{"formula": "Sn5Ge9Si2", "sg": "Cm, #8", "case": "neutral missing Ge atom (site 7 of 9), 48-atom host supercell", "xc": "HSE06 hybrid DFT", "average DOS within approximately ±0.4 eV of the Fermi level [states/eV per atom]": 0.124}
{"formula": "Ba2Zn2SiSn", "sg": "P-6m2", "xc": "PET-OMAD-S (machine-learned potential)", "formation enthalpy [eV/atom]": -0.43}
{"formula": "(11-20)-oriented Ti2HfC2 surface", "sg": "R-3m, #166", "case": "9.4 Å slab", "xc": "r2SCAN+SOC", "remark": "doubtful: it includes the strain energy of another functional's geometry", "γ_surf [J/m^2]": 2.96}
{"formula": "MnNaRb2F6", "sg": "I4/mmm, #139", "case": "Co substituting for Mn, sublattice concentration 1/4", "xc": "HSE06 hybrid DFT", "theoretical energy of the lowest unoccupied state relative to the highest occupied state [eV]": 1.163, "total spin magnetic moment of the cell [Bohr magnetons]": 16, "maximum spin magnetic moment on a single atom [Bohr magnetons]": 3.733}
{"formula": "Zr3SSe3Te2", "sg": "P3m1, #156", "case": "P substituting for Te (site 1 of 2), sublattice concentration 1/8", "xc": "rVV10", "substitution energy E_sub [eV]": 0.78}
{"formula": "Mo3Ta2", "sg": "R-3m, #166", "case": "neutral antisite Ta on the Mo sublattice (next to 4 Mo and 4 Ta), 35-atom host supercell", "xc": "r2SCAN meta-GGA", "average displacement of first-nearest-neighbor atoms away from the defect site [Å]": 0.025, "max. displacement of host atoms [Å]": 0.029}
{"formula": "IrY4Te3", "sg": "Cmmm, #65", "case": "La substituting for Y (next to 2 Ir and 4 Te), sublattice concentration 1/16", "xc": "optB88-vdW", "average DOS within approximately ±0.4 eV of the Fermi level [states/eV per atom]": 0.609}
{"formula": "ThSrK2Se4", "sg": "P2/m, #10", "xc": "HSE06 hybrid DFT", "theoretical widest DOS gap near the Fermi level EF [eV]": 2.805, "theoretical energy of the lowest unoccupied state relative to the highest occupied state [eV]": 2.805}
{"formula": "magnesium nitride (Mg3N2)", "sg": "R-3c, #167", "case": "(11-20) slab, 8.1 Å slab", "xc": "DFT (PBEsol)", "ionization potential (IP) [eV]": 2.98}
{"formula": "Ag7Pd5", "sg": "C2/m, #12", "xc": "DFT (PBEsol)", "average volume per atom [Å³ per atom]": 15.7}
{"formula": "Sn4InNi2Y4", "sg": "P-1, #2", "case": "neutral missing Sn atom (3-fold site), 33-atom supercell, elemental reference states", "xc": "PET-OMAD-S (machine-learned potential)", "ΔEf [eV]": 2.83}
{"formula": "TiIn2CaO6", "sg": "R3, #146", "case": "neutral antisite In on the Ca sublattice, 40-atom supercell, elemental reference states", "xc": "HSE06 hybrid DFT", "remark": "doubtful: it includes the strain energy of another functional's geometry", "ΔEf [eV]": 4.84}